Computed values

With PBEsol, we obtain for As2 Ga3 P1(010) (space group Imm2, orthorhombic) (11.8 Å film) a surface energy of 0.70 J/m².